| Crystal | Space group | Case | Theory | Remark | Result |
|---|---|---|---|---|---|
| zinc-blende GaP | F-43m | S on P's site next to a vacancy of Ga, charge -1, spin 1/2, about Cs symmetry, nucleus: P with 4 Ga at 2.36 to 2.38 Å, 3.97 Å from the atom with the most spin, mean of 2 alike | PBEsol on HSE06 geometries | the isotropic part lacks core polarization; in a test radical the isotropic part was over 25% off the all-electron value | isotropic ³¹P hyperfine coupling a 15.2 MHz; axial ³¹P hyperfine coupling b (A∥ = a + 2b) 9.03 MHz |
| HCl* + O* -> OH* + Cl* step on the Ni(111) slab | - | - | harmonic transition-state theory on optB88-vdW//rev-vdW-DF2 | the same calculation in rev-vdW-DF2 missed its lab check on barriers; the path may rise further; only an estimate, as no saddle converged | log10 of the forward rate constant in s⁻¹ (200 °C, per site at unit coverages) 11.8; log10 of the forward rate constant in s⁻¹ (300 °C, per site at unit coverages) 11.7; log10 of the forward rate constant in s⁻¹ (400 °C, per site at unit coverages) 11.6; log10 of the backward rate constant in s⁻¹ (300 °C, per site at unit coverages) 1.8 |
| bare tetragonal SrTiO3(001), SrO-ended | - | ordered monolayer of the alcohol C4H10O (R-OH → RO* + H*, R = butyl, H* on a surface anion), Γ = 4.95 molecules nm⁻², 3/cell | r2SCAN+rVV10 on rev-vdW-DF2 geometries | not checked against measurements | reaction energy per molecule (from the uncoated surface and the gas, negative if favourable) -1.56 eV |
| tetragonal ZrO2:Ge,Sn (P42/nmc, 6.25% Ge and 6.25% Sn relative to all cations) | - | fully relaxed Zr28Ge2Sn2O64 supercell, one special quasi-random structure | GGA-PBEsol | not checked against measurements | shortest edge of the pseudocubic cell 5.055 Å; middle edge of the pseudocubic cell 5.063 Å; longest edge of the pseudocubic cell 5.210 Å |
| Q³ α-cristobalite SiO2(101) surface (4.9 SiOH nm⁻²) | - | band of the torsion of OH bonded to Si (2 modes per cell) at the reacting site after the step O-H* + MoCl5 → O-MoCl4* + HCl, 1.6 nm² supercell | rev-vdW-DF2 | not checked against measurements; the product may have lower forms; less sure, as it couples to atoms that were held | infrared intensity (per cell, field normal to the surface) 6.3 km/mol |
| zircon (ZrSiO4) | - | La-vacancy pair (LaZr–VO), charge +2, spin 1/2, about C1 symmetry, nucleus: Zr with 8 O at 2.05 to 2.31 Å, 2.12 Å from the atom with the most spin | HSE | the defect's images may have set the spin's place; the isotropic part is numerically unsure by about 3 MHz; the isotropic part lacks core polarization | principal ⁹¹Zr hyperfine value (smallest in size) 10.1 MHz; principal ⁹¹Zr hyperfine value (middle in size) 10.7 MHz; principal ⁹¹Zr hyperfine value (largest in size) 11.8 MHz |
| β-phase Si3N4 (0001) surface with areal densities of 6.0 NH2/nm² and 6.0 NH/nm² | - | band of the scissor of NH2 bonded to Hf and Si (3 modes per cell) at the reacting site after the step N-H* + HfCl4 → N-HfCl3* + HCl, 1.5 nm² supercell | r2SCAN+rVV10 | not checked against measurements; the product may have lower forms | infrared intensity (per cell, field normal to the surface) 29 km/mol |
| perovskite BaZrO3 with 1 W for Zr and 1 Ba vacancy in 8 formula units | - | lowest arrangement found, stress-free, space group R3m | r2SCAN+rVV10 | not checked against measurements | share of O in the valence band edge 0.99; share of W in the conduction band edge 0.58; share of Zr in the conduction band edge 0.21; share of O in the conduction band edge 0.19 |
| precursor complex in the gas-phase ligand metathesis of Hf(CH3)3I with Al(CH3)3 giving Hf(CH3)4 and Al(CH3)2I | - | singlet state | PBE0-D3(BJ)//ωB97X-D3(BJ) | not checked against measurements | enthalpy at 298 K relative to the separated reactants -72.5 kJ/mol |
| interstitial F at the Σ3 (112)[1-10] symmetric tilt grain boundary in fluorite CoSi2 | - | area per solute atom of 1.04 nm² | r²SCAN | not checked against measurements; the fracture surfaces are metastable | free-surface segregation energy from its most stable form, which pushes one Co off its site into an interstice, in bulk CoSi2 (negative if bound) (solute at its most stable site on either fracture surface) -3.75 eV |
| reaction [Fe(CN)2(H2O)4]⁺ + CN⁻ ⇌ [Fe(CN)3(H2O)3] + H2O in water | - | ligand, in any protonation state: cyanide | LC-ωPBE-D3(BJ)/SMD//B3LYP-D4 with no outer waters | the same calculation in ωB97M-V/SMD missed its lab check; the method's mean absolute error on like measurements is 10.4 log units | log10 of the binding constant at 25 °C 20.7 |
| bond scission of adsorbed Al(CH3)2 that gives Al(CH3)* and CH3* on the Al-terminated (100) surface of NiAl | - | - | harmonic transition-state theory on rev-vdW-DF2 | this method missed its lab check on barriers | log10 of the forward rate constant in s⁻¹ (200 °C) 11.9; log10 of the forward rate constant in s⁻¹ (300 °C) 12.0; log10 of the forward rate constant in s⁻¹ (400 °C) 12.1; log10 of the backward rate constant in s⁻¹ (300 °C, per site at unit coverages) 4.0 |